First-principles data

* AlGa3Ir4 (P4/mmm), neutral iridium antisite on the gallium site (site 1 of 2), 32 atoms/cell: PBEsol density of electronic states g(E) within roughly 0.4 eV on either side of the Fermi level 0.357 states/eV per atom
* La3NOS2 (C2/m), (110) facet, 7.8 Å thick layer: N12 E_vac − E_VBM 3.66 eV
* NbTaHf2Ge2 (Immm): SevenNet-l3i5 (machine-learned potential) mean atomic volume 18.3 A^3/atom
* FeMnCaGe2 (I-4m2), (100) facet, 7.7 Å thick layer: HSE12s (remark: doubtful: it includes the strain energy of another functional's geometry) specific surface energy 1.31 J/m²
* VNb2TaN4 (P-6m2): r2SCAN+rVV10 (remark: doubtful: the average over energy may be far from the value at the Fermi level itself, and can even change the other way) density of electronic states g(E) within roughly 0.4 eV on either side of the Fermi level 0.137 states/eV per atom
* TiHf5C2N4 (C2/m): rSCAN (remark: doubtful: it includes the strain energy of another functional's geometry) heat of formation -1.77 eV/atom
* Li2RbF3 (I4/mmm), (100) facet, 3.8 Å thick layer: r2SCAN specific surface energy 0.47 J/m²
* Ga3ZnLa (I4mm), lithium replacing gallium (5-fold site), substituted fraction x = 1/15: r2SCAN a 4.340 Å, lattice parameter c 10.49 Å, average bond length at the dopant site (5 nearest neighbors) 2.519 Å, relative change in volume per atom -0.448 %